DFT results

crystal  system  functional  remark  result
gas-phase abstraction Rh(EtCp)(chd) + F → Rh(cyclo[C(CHCH3)CHCHCHCH])(chd) + HF  chd: 1,3-cyclohexadiene  transition-state theory with Eckart tunneling on ωB97M-V//ωB97X-D3(BJ)  not checked against measurements; in ωB97M-V at 300 °C it's limited by collisions, so only an upper bound; overstated, as the saddle lies below the reactants  log₁₀ of the second-order rate constant (cm³ molecule⁻¹ s⁻¹) in the infinite-pressure limit at 100 °C -9.3; log₁₀ of the second-order rate constant (cm³ molecule⁻¹ s⁻¹) in the infinite-pressure limit at 200 °C -9.2; log₁₀ of the second-order rate constant (cm³ molecule⁻¹ s⁻¹) in the infinite-pressure limit at 300 °C -9.2; log₁₀ of the second-order rate constant (cm³ molecule⁻¹ s⁻¹) in the infinite-pressure limit at 400 °C -9.2
atomic H adsorbed on Al-terminated Al3Ta(110) precovered with 8.6 CH3 per nm²  1.4 nm² cell  rev-vdW-DF2  an adsorbed state may be short-lived; the layer has a lower arrangement that the search missed  net atoms-in-molecules (AIM) charge of the adsorbate -0.51 e; ΔΦ (after minus before adsorption) 0.09 eV; maximum harmonic vibrational wavenumber of the adsorbate 1728 cm-1
the gas-phase protolysis Si(OCH3)4 + HI → SiI(OCH3)3 + CH3OH  -  PBE0-D3(BJ)//ωB97X-D3(BJ)  -  enthalpy of reaction at 298 K 20.3 kJ/mol
attack by H₂O₂, with retention of its O–O bond, that ruptures the In–O bond of an In(OH)F(H₂O)-OIn(OH)₂(H₂O) cluster representing In₂O₃ in aqueous medium  microsolvated by 3 additional H2O, etchant at 1 M, associative route (new group binds the metal first), not the lowest identified  ωB97M-V/C-PCM//B3LYP-D4  this method missed its lab check; the metal has fewer neighbors than in many solids, so may react far more easily than its film; the metal may hold too few waters; ωB97M-V's barriers on metals are below measured ones; forms with a further bridge, which can be much lower, were left out  largest free energy barrier at 25 °C measured from the reactants or any preceding minimum 45.8 kJ/mol
m-HfO₂  N incorporated on the O sublattice neighboring Nb incorporated on the Hf sublattice, charge -1, spin 1/2, on the O site with 4 Hf at a mean 2.20 Å, about C1 symmetry, nucleus: O with 2 Hf at 2.01 to 2.14 Å and 1 Nb at 2.05 Å, 2.05 Å from the atom with the most spin  HSE  the sign means little, as η is near 1  eQV_zz/h at the ¹⁷O nucleus -1.64 MHz; asymmetry parameter of the electric-field-gradient (EFG) tensor 0.96
freestanding (101)-oriented tetragonal Hf₀.₅Zr₀.₅O₂ (P42/nmc) thin film with a thickness of 6 cation layers  indexed on a 3.6 × 3.6 × 5.2 Å cell, Hf and Zr in alternate planes, with 2 H2O taken up on each face, doped with 2 Y for Hf and 1 O vacancy per 45 Å² cell, dopants in the middle layers  one-shot HSE06 on r2SCAN+rVV10 orbitals and geometries  not checked against measurements  solution energy relative to bixbyite Y₂O₃ and monoclinic HfO₂ -0.311 eV per Y
Ta incorporated on the Ti sublattice where C54-type TiSi₂(001) coherently joins O-terminated low-quartz SiO₂(0001)  on Ti site 1.3 Å from the interface plane, solute coverage 1 atom/0.59 nm², coincidence of 1:1 surface cells, twist angle 0.1°, in-plane strain in SiO₂ of -2.9% and -3.4%, axes ordered a < b < c  r²SCAN  not checked against measurements; an idealized interface, with no sites tried inside the SiO2  solute binding energy relative to a substitutional site in bulk TiSi₂, negative if bound 0.55 eV
gas-phase reaction of MoF₅ with CH₃CH(CH₃)OH to form Mo(CH₃CH(CH₃)O)F₄ by proton transfer and HF elimination  -  transition-state theory with Eckart tunneling on r2SCAN-D4//ωB97X-D3(BJ)  the same calculation in ωB97M-V missed its lab check on rates; overstated, as the saddle lies below the reactants  log₁₀ of the second-order rate constant (cm³ molecule⁻¹ s⁻¹) in the infinite-pressure limit at 100 °C -10.5; log₁₀ of the second-order rate constant (cm³ molecule⁻¹ s⁻¹) in the infinite-pressure limit at 200 °C -11.6; log₁₀ of the second-order rate constant (cm³ molecule⁻¹ s⁻¹) in the infinite-pressure limit at 300 °C -12.2; log₁₀ of the second-order rate constant (cm³ molecule⁻¹ s⁻¹) in the infinite-pressure limit at 400 °C -12.7
acac dissociation from adsorbed Al(acac)(CH₃) to Al(CH₃)* + acac* on Al-terminated NiAl(100)  acac: acetylacetonate  harmonic transition-state theory on RPBE//rev-vdW-DF2  -  log10 of the rate constant of the forward reaction in s⁻¹ at 200 °C 6.2; log10 of the rate constant of the forward reaction in s⁻¹ at 300 °C 7.6; log10 of the rate constant of the forward reaction in s⁻¹ at 400 °C 8.5; log₁₀(k_−1/s⁻¹), reverse step, per site with θ = 1 for each reacting adsorbate, T = 300 °C 5.4
surface reaction CH₃C(O)₂CHC(CH₂)O(ads) + O(ads) → CH₃C(O)₂CC(CH₂)O(ads) + OH(ads) on Mo(111)  -  r2SCAN+rVV10//rev-vdW-DF2  not checked against measurements  reaction energy with each species adsorbed separately 0.42 eV
layered hexagonal (held flat) ZnO with Be on 25% of the cation sites  clamped to the wurtzite phase's (0001) plane at -2% biaxial strain, one quasi-random Zn36Be12O48 cell  HSE06 on r2SCAN+rVV10 geometries  not checked against measurements  relative energy with respect to the wurtzite film 264.3 meV per formula unit
a bilayer of ZrSSe (S-Zr-Se from the bottom) on GaSe in AbbA BaC stacking  sites lettered from the bottom, anions in capitals, strained to a common lattice  HSE06 on r2SCAN+rVV10 geometries  not checked against measurements  calculated bandgap 1.3 eV
the reaction Ir(CH2CHCHCH2)(Cp)* → Ir(Cp)* + CH2CHCHCH2* on Ir(211) precovered with 5.5 H per nm²  1.82 nm² cell  optB88-vdW//rev-vdW-DF2  the same calculation in rev-vdW-DF2 missed its lab check on clean surfaces' barriers  activation barrier relative to the adsorbed reactant 0.19 eV; transition-state energy referenced to the vapour-phase reactant -3.11 eV; change in apparent activation energy relative to the clean surface, both measured from the gas phase 1.01 eV
polar orthorhombic (Pca21) ZrO2 with Al on 6.25% of the cation sites and compensating vacancies on 1.56% of the O sites, with the dopants filling adjacent cation planes in turn, normal to the polar phase's c axis  stress-free, Zr30Al2O63 cell  r2SCAN+rVV10  -  mean BEC of Al 3.27 e; mean BEC of Zr 5.33 e; mean BEC of O -2.64 e
third transition state in the aqueous cleavage of the Si-N bond of Si(OH)F2-NHSiH3 (a cluster model of silicon nitride) by HO2⁻ (keeping its O-O bond)  3 further explicit waters, etchant at 1 mol/L, associative path; at this point: H transfer  B3LYP-D4/C-PCM  -  Si–N distance to the leaving group 2.036 angstrom; magnitude of the imaginary wavenumber 644 cm-1
W at the coincidence-site interface formed by Rh(111) and wurtzite-type AlN(000-1) with N termination  area per solute 0.75 nm², supercell with 4:3 surface cells, rotation angle 30°, in-plane strains in AlN of -0.1% and -0.1%  GGA-PBEsol  the same calculation in r2SCAN missed its lab check; an idealized interface, with no sites tried inside the AlN  solute-induced change in the work of separation per solute atom in the Rice-Wang model, solute on the Rh side after fracture (negative = embrittling) -0.08 eV